beta-Si3N4 (P63/m), P on N's site, charge -1, spin 1/2, on the N site with 3 Si at a mean 1.74 Å, about C1 symmetry, nucleus: Si with 3 N at 1.75 to 1.76 Å, 1 P at 2.18 Å and 1 Si at 2.45 Å, with the most spin
functional: DD-PBE0 on HSE06 geometries
remark: this charge is never the stable one
net spin on the atom (in its Voronoi cell): 0.326 electrons

cyclo[CH(CH3)CH2CH2CH2CH2] adsorbed on Rh(111)
functional: rev-vdW-DF2
zero-point energy change on adsorption: -0.08 eV
net Bader charge on the adsorbate: 0.04 e
work function change on adsorption (one adsorbate per 1.01 nm²): -0.72 eV
highest harmonic wavenumber of the adsorbate: 2993 cm-1

free-standing fluorite (Fm-3m) CeO2(111) slab with 5 cation layers, with 1 NH3 taken up on each face per 51 Å² cell
functional: r²SCAN+rVV10
remark: not checked against measurements
surface stress along the cell's 7.67 Å edge (positive if tensile): 3.46 N/m
surface stress perpendicular to the cell's 7.67 Å edge (positive if tensile): 3.47 N/m
magnitude of the shear surface stress along the cell's 7.67 Å edge: 0.00 N/m

gaseous TaF5(CO), name: carbonylpentafluorotantalum
functional: ωB97M-V//ωB97X-D3(BJ)
change in the cation's energy on relaxing from the neutral's geometry (the cation is rearranged): -2.88 eV
change in the anion's energy on relaxing from the neutral's geometry: -1.32 eV

wurtzite GaN co-doped with Mg (12.5% of cation sites) and Ge (12.5% of cation sites), stress-free, one quasi-random Ga36Mg6Ge6N48 cell
functional: r²SCAN+rVV10
density: 5.694 g/cm³
effective polar phonon frequency (perpendicular to c): 545 cm-1
effective polar phonon frequency (along c): 523 cm-1

gaseous WHF5, name: pentafluorohydridotungsten
functional: CCSD(T)//ωB97X-D3(BJ)
remark: not checked against measurements
vertical ionization energy: 12.96 eV
adiabatic ionization energy (the cation is rearranged): 8.92 eV
vertical electron affinity: 2.20 eV
adiabatic electron affinity: 3.16 eV
anion vertical detachment energy: 3.70 eV

uncovered (110) face of molybdenum, Ta atom (in Cl4Ta; bonded to 4 Cl, and to 4 Mo of the surface) of the adsorbed product of the step TaCl5 → TaCl4* + Cl*, coverage 0.89 per nm²
functional: PBEsol ΔSCF on r²SCAN+rVV10 geometries
remark: not checked against measurements; the product may have lower forms; less sure for a transition metal in a compound
core-level Ta 4f7/2 binding-energy shift (relative to Ta bonded to 5 Cl in gaseous TaCl5, after adding the adsorbate-free surface's work function): -5.39 eV

Ir(EtCp)(cod) adsorbed on Ir(111) precovered with 0.6 (EtCp) per nm², 1.61 nm² cell, cod: 1,5-cyclooctadiene
functional: RPBE//rev-vdW-DF2
remark: the same calculation in rev-vdW-DF2 missed its lab check on clean surfaces
adsorption energy (negative if bound): 0.69 eV

α-cristobalite SiO2(101) slab with 4.9 Si-bound CH3 per nm² of surface, C atom (bonded to 3 H and Al; one of 2 alike) of intact adsorbed AlMe2Cl, coverage 0.61 per nm²
functional: HSE06 ΔSCF on r²SCAN+rVV10 geometries
remark: its lab check passed, but had no case like this
core-level C 1s binding energy (from the vacuum level of the adsorbate-free surface, calibrated to one measured line): 288.02 eV

gaseous SnMe3(dmp), name: (3-dimethylaminopropyl)trimethyltin
functional: r²SCAN-D4//ωB97X-D3(BJ)
remark: not checked against measurements
vertical ionization energy: 7.58 eV
adiabatic ionization energy (the cation is rearranged): 6.91 eV

polar orthorhombic (Pca21) ZrO2 with Sc on 6.25% of the cation sites and compensating vacancies on 1.56% of the O sites, (111) film at +1% biaxial strain, one quasi-random Zr30Sc2O63 cell, single domain, axis 1 the long one and 3 along the polarization as counted from fluorite
functional: PBEsol
remark: not checked against measurements
elastic constant C44: 72 GPa
elastic constant C55: 68 GPa
elastic constant C66: 102 GPa

nickel disilicide (NiSi2) (Fm-3m), free-standing (111) slab, 1.24 nm thick,, 12 atomic layers, both faces Si-terminated and cut 0.78 Å above the next Ni layer, 300 K, current along [10-1]
functional: r²SCAN
remark: not checked against measurements
ballistic conductance per width: 7.70 G₀/nm
ballistic conductance per cross-sectional area: 0.480 ×10¹⁵ S/m²
ratio to the bulk's ballistic conductance per area: 0.870
ratio to the bulk's conductivity (at the same constant relaxation time): 0.859

O at the asymmetric 35.4° grain boundary (1 -4 1)/(-11 -4 5) (Σ27) in fcc Cu, lowest arrangement found, 2.46 solute atoms per nm²
functional: PBEsol + Landauer transport
remark: the same calculation in r2SCAN missed its lab check on pure metals' clean boundaries; the solute changed the boundary's structure
specific resistance added to the clean boundary's: 0.317 fΩ m²
specific resistance: 0.485 fΩ m²
mean electron reflection probability: 35.5 %
Landauer conductance per area: 0.7313 ×10¹⁵ S/m²

orthorhombic antipolar ZrO2 (space group No. 61, Pbca) containing cerium on 6.25% of its cation sites, clamped to the polar phase's (111) plane at -3% biaxial strain, in its own lowest orientation, one quasi-random Zr30Ce2O64 cell
functional: r²SCAN
remark: not checked against measurements
shortest edge of the pseudocubic cell: 5.030 Å
middle edge of the pseudocubic cell: 5.070 Å
longest edge of the pseudocubic cell: 5.229 Å

gaseous Rh(dmae)2, name: bis(2-dimethylaminoethoxo)rhodium
functional: ωB97X-D3(BJ)
Hirshfeld charge on the Rh atom: 0.29 e
Hirshfeld charge on each 2-dimethylaminoethoxo ligand: -0.14 e
Hirshfeld spin population on the Rh atom: 0.79
Hirshfeld spin population on each 2-dimethylaminoethoxo ligand: 0.11

Σ53 (950)[001] symmetric tilt grain boundary in fcc Al
functional: r²SCAN
radius of the largest interstitial hole, to the nearest nucleus: 2.36 Å

amorphous indium gallium zinc oxide with an atomic ratio of In:Ga:Zn = 2:1:1, O atom (bonded to 1 In, 1 Ga and 1 Zn at 1.83 to 2.13 Å), defect-free, quenched sample 2
functional: r²SCAN
remark: such values missed their lab check; a learned potential made the glass
quadrupole coupling C_Q of ¹⁷O: 4.99 MHz
field-gradient asymmetry η: 0.17

cleavage of the Zn–O bond in the Zn(OH)(H2O)2–OZn(OH)(H2O)2 cluster (a model of In, Ga, Zn or Sn oxide, e.g. IGZO or ITO) by aqueous OH⁻, 3 further explicit waters, etchant at 1 mol/L, hydrolysis
functional: ωB97M-V/SMD//B3LYP-D4
remark: this method missed its lab check; the metal has fewer neighbors than in many solids, so may react far more easily than its film; the metal may hold too few waters; ωB97M-V's barriers on metals are below measured ones; forms with a further bridge, which can be much lower, were left out
gas-phase electronic part of the Gibbs energy barrier at 25 °C: 53.1 kJ/mol
continuum solvation part of the Gibbs energy barrier at 25 °C: -9.3 kJ/mol
zero-point part of the Gibbs energy barrier at 25 °C: -3.2 kJ/mol
thermal enthalpy part of the Gibbs energy barrier at 25 °C: -1.3 kJ/mol
entropic (-TΔS) part of the Gibbs energy barrier at 25 °C: 2.7 kJ/mol

an isolated pair of neutral Si and Sb atoms, lowest electronic state found, relative to the separate atoms
functional: scalar-relativistic ωB97M-V
remark: not checked against measurements
interaction energy (0.7 Å apart): 484.4 eV
interaction energy (0.8 Å apart): 294.4 eV
interaction energy (0.9 Å apart): 182.4 eV
interaction energy (1 Å apart): 116.7 eV
interaction energy (1.1 Å apart): 76.80 eV
interaction energy (1.2 Å apart): 51.39 eV

Σ19 (32-50) twin boundary in WC-type MoP
functional: r²SCAN
remark: not checked against measurements
work of separation: 3.69 J/m²

amorphous indium gallium zinc oxide with an atomic ratio of In:Ga:Zn = 3:1:2, O atom (bonded to 2 In, 1 Ga and 1 Zn; 2.66 Å from the defect) at interstitial H (charge +1; as a hydroxyl; nearest metals Ga at 2.4 Å, In at 2.6 Å, In at 2.6 Å, Zn at 2.7 Å and In at 2.8 Å)
functional: LAK on r²SCAN geometries
remark: such values missed their lab check; a learned potential made the glass
quadrupole coupling C_Q of ¹⁷O: -2.12 MHz

InGaZnO4 in the amorphous phase, Zn atom (bonded to 6 O; 3.34 Å from the defect) at an O vacancy (charge +2; the missing O was bonded to 2 In and 2 Ga; nearest metals Ga at 2.2 Å, In at 2.3 Å, Ga at 2.3 Å, In at 2.7 Å and Zn at 3.0 Å)
functional: r²SCAN
remark: such values missed their lab check; a learned potential made the glass; includes a lasting rearrangement of the glass
quadrupole coupling C_Q of ⁶⁷Zn: -12.4 MHz
field-gradient asymmetry η: 0.38

an isolated pair of neutral Li and Pb atoms, lowest electronic state found, relative to the separate atoms
functional: scalar-relativistic PBE0
remark: not checked against measurements
interaction energy (0.125 Å apart): 10061.9 eV
interaction energy (0.15 Å apart): 7137.8 eV
interaction energy (0.2 Å apart): 3973.9 eV
interaction energy (0.25 Å apart): 2465.6 eV
interaction energy (0.3 Å apart): 1637.2 eV
interaction energy (0.35 Å apart): 1127.4 eV

monoclinic ZrO2 (P21/c), Al on Zr's site, net spin 1 μB at charge 0 and 0 μB at charge -1
functional: r²SCAN
remark: the same atoms are lower as another defect; such barriers missed their lab check, and real ones can be far lower
classical capture barrier from the configuration-coordinate curves (electron capture at charge 0): 1.72 eV

silicon (100) surface, 2×1 dimer reconstruction, with one chlorine atom on each dimer atom, reaction SiH3Cl → SiH3* + Cl* (opening one of the surface's Si-Si bonds), 1.18 nm² cell, gas at 10 Pa
functional: transition-state theory on rev-vdW-DF2//r²SCAN+rVV10
remark: this method missed its lab check on sticking probabilities; the product can fall back, so it assumes a further step that takes 1 s; with estimated vibrations
log10 of the net rate per site in s⁻¹, ignoring competing reactions (150 °C): -31.7
log10 of the net rate per site in s⁻¹, ignoring competing reactions (250 °C): -28.0
log10 of the net rate per site in s⁻¹, ignoring competing reactions (350 °C): -25.6
log10 of the net rate per site in s⁻¹, ignoring competing reactions (450 °C): -23.8

Hf0.5Zr0.5O2:Ge (Pca2₁, Ge on 6.25% of cation sites), (111) film at +1% biaxial strain, one quasi-random Hf15Zr15Ge2O64 cell, uniform polarization reversal with the polar and spacer layers swapping roles
functional: LDA
remark: not checked against measurements
energy of the reversed state relative to the start, with the dopants left in place: 0.3 meV per formula unit
spontaneous polarization (half the charge switched along c): 46.2 μC/cm²

the reaction CO* → C* + O* on Al-terminated Al3Ti(110)
functional: harmonic transition-state theory on rev-vdW-DF2
remark: this method missed its lab check on barriers
log10 of the forward rate constant in s⁻¹ (200 °C): 5.0
log10 of the forward rate constant in s⁻¹ (300 °C): 6.1
log10 of the forward rate constant in s⁻¹ (400 °C): 7.0
log10 of the backward rate constant in s⁻¹ (300 °C, per site at unit coverages): -3.4
log10 of the reaction probability per collision from the gas (300 °C): 0.0

ordered Hf0.5Zr0.5O2 (Pc), zirconium vacancy (V_{Zr}), an ordered alloy, in its lowest form at each charge
functional: DD-r²SCAN
remark: not checked against measurements
lowest principal value of the elastic dipole (positive if it expands the crystal) (charge -4, Fermi level at the valence band top): 4.4 eV
middle principal value of the elastic dipole (positive if it expands the crystal) (charge -4, Fermi level at the valence band top): 19.1 eV
highest principal value of the elastic dipole (positive if it expands the crystal) (charge -4, Fermi level at the valence band top): 20.3 eV

chlorine-passivated (2×1) reconstruction of the germanium (001) surface, outside the reaction site, reaction SiH4(g) → SiH3* + H* (dissociative adsorption) at the two atoms of one dimer (bare Ge and bare Ge), 2.56 nm² cell
functional: RPBE//r²SCAN+rVV10
remark: r2SCAN+rVV10 missed its lab check on barriers
transition-state energy (relative to the separated reactants): 0.68 eV
reverse barrier: 1.54 eV

the gas-phase dissociation SiI(OMe) → Si(OMe) + I
functional: CCSD(T)//ωB97X-D3(BJ)
remark: not checked against measurements
bond dissociation energy at 0 K: 3.08 eV

α-aluminium oxide (R-3c), complex formed by hydrogen in an interstitial position and aluminum-site germanium (H_{i}–Ge_{Al}), charge -1, spin 1/2, about C3 symmetry, nucleus: H with 1 Ge at 1.48 Å and 1 Al at 1.84 Å, part of the defect, 1.48 Å from the atom with the most spin
functional: HSE06
principal ¹H hyperfine value (smallest in size): 136 MHz
principal ¹H hyperfine value (middle in size): 136 MHz
principal ¹H hyperfine value (largest in size): 144 MHz

OH-terminated wurtzite ZnO(0001) with a bridging hydroxyl density of 5.6 nm⁻², (dimethylamino)trimethylsilane adsorbed, 1.08 nm² cell
functional: optB88-vdW//r²SCAN+rVV10
remark: not checked against measurements; includes a rearrangement of the surface; the polar slab has an unscreened field
molecular adsorption energy (negative if bound): -0.89 eV